Calculated properties

TaNbCSe2, atomically thin sheet, 180°-twisted bilayer, Se-on-Nb stacking; rev-vdW-DF2; density of states within about 0.2 eV of the Fermi level: 0.224 states/eV per atom; binding energy of the two layers: 0.392 J/m²
ruthenium germanide (RuGe) in Pm-3m, #221; r2SCAN meta-GGA; volume: 14 Å³/atom
VNiGe in P-6m2; PBEsol+DMFT; largest lasting moment of a d shell in the paramagnet: 0.700 μB; largest instantaneous moment of a d shell: 2.036 μB; mass enhancement of the quasiparticles: 1.640
nickel aluminum boride (Ni2AlB2) in Cmmm, #65; DFT (PBEsol); density of states within about 0.4 eV of the Fermi level: 0.252 states/eV per atom
silver antimonide (AgSb) in Pmma, #51; PET-OMAD-S (machine-learned potential); formation energy: 0.1 eV/atom
Ta-Fe-Ru compound Ta6FeRu in C2/m, #12, (2+2) SL; PET-OMat-S (machine-learned potential); bulk modulus: 205 GPa
TaNbS in P21/m, 2 + 2 superlattice; DFT-LDA; density of states within about 0.4 eV of the Fermi level: 0.566 states/eV per atom
Ta-Nb-Cr-Co compound TaNbCr3Co in P2/m, #10, (1+1) SL; DFT (PBEsol); net magnetic moment: 0.1 μB/atom
Ti-Pt compound TiPt4 in R-3m, #166; SevenNet-0 (machine-learned potential); elastic constant C44: 16.80 GPa; highest zone-centre vibration of the computed cell: 206.6 cm⁻¹; Poisson's ratio (Hill average): 0.426; longitudinal speed of sound in a polycrystal: 3.243 km/s; transverse speed of sound in a polycrystal: 1.163 km/s; elastic Debye temperature: 157.8 K
Mg-Nb-Fe compound MgNbFe2 in Fm-3m, #225; DFT-LDA; formation energy: 0.0 eV/atom
LuOBr, sheet; rVV10; ionization energy: 7.2 eV
Pt-Al-In compound PtAlIn in P4/nmm, #129, (1+1) SL; r2SCAN meta-GGA; elastic Debye temperature: 239.4 K
Y2Si3Ge3 in C2/m, #12, (2+2) SL; r²SCAN+SOC; density of states within about 0.4 eV of the Fermi level: 0.327 states/eV per atom
tetragonal Mo2B in I4/mcm, #140; DFT-LDA; density of states within about 0.4 eV of the Fermi level: 0.659 states/eV per atom
BaSrMg6Ag4 in Pmmm, 1 + 1 superlattice; DFT (PBEsol); formation energy: -0.2 eV/atom
tantalum telluride (TaTe2) in P-6m2, #187; r²SCAN+D3(BJ); density: 8.952 g/cm³; mean distance to the nearest neighbour: 2.790 Å; lattice constant a: 3.686 Å; lattice constant c: 27.50 Å; mean distance from Ta to its 6 nearest neighbours: 2.791 Å; vs measured: TaTe2 (monoclinic, C2/m): density = 9.4 g/cm³ (298 K)
CdHgSe2 in P-4m2, 2 + 2 superlattice; r2SCAN meta-GGA; volume: 29 Å³/atom
Ag2BrI, atomically thin sheet, bilayer, 180° twist, I above a hollow site; HSE06@PBE; calculated band gap: 2.3 eV
zinc tin telluride (ZnSnTe2) in P-3m1, #164, (3+3) SL; PET-OMat-S (machine-learned potential); volume: 28 Å³/atom
zirconium titanium sulfide (ZrTiS4) in P2/m, #10; HSE06+D3(BJ); calculated band gap: 1.0 eV
Pt-Au-Ag compound PtAuAg2 in R3m, #160; v2-sregTM; density of states within about 0.4 eV of the Fermi level: 0.355 states/eV per atom
Mo-Al-Pt compound Mo6AlPt in Pm-3, #200, (1+1) SL; EAM (force field); bulk modulus: 231 GPa
BeMgCdSSe2 in Pmn2_1, #31, (2+2) SL; PET-OMat-S (machine-learned potential); volume: 23 Å³/atom
TaCoMo in Imma, 1 + 1 superlattice; MS-B86bl; calculated band gap: 0.0 eV
NiAs-type AlAs; HSE06 hybrid DFT; density of states within about 0.4 eV of the Fermi level: 0.167 states/eV per atom
Ca-Cu-Au-Sn compound CaCuAuSn2 in P2/c, #13, (2+2) SL; r2SCAN meta-GGA; calculated band gap: 0.0 eV
HfTiI5Br in Amm2, #38, (2+2) SL; DFT-LDA (remark: doubtful: the k-mesh, or the interpolation on it, may be too coarse); spin polarisation near the Fermi level: 40.59 %; largest spin moment on one atom: 0.506 μB
Zr2WSi2 in P4/mbm; TPSS (remark: doubtful: it includes the strain energy of another functional's geometry); formation energy: -0.8 eV/atom
GeScBiS2Te2 in Imm2, #44, (1+1) SL; WC (remark: doubtful: it includes the strain energy of another functional's geometry); formation energy: -0.6 eV/atom
BaPbZn2Sb2F2 in P4mm, #99, (1+1) SL; r2SCAN meta-GGA; formation energy: -1.5 eV/atom
Ru-Cu-Al compound Ru2CuAl3 in Cmmm, #65; DFT (PBEsol); volume: 13 Å³/atom
ZrCuSiAs-type LaZnAsO in P4/nmm, #129; HSE06 hybrid DFT; median energy of the optical transitions: 4.847 eV